First-principles data

rev-vdW-DF2 predicts that Zr₂TiNb₆ [Fmmm, #69] (remark: doubtful: it includes the strain energy of another functional's geometry) has a formation energy referenced to the I4/mmm phases of TiNb₂ and ZrNb₂ of 13.66 meV per atom.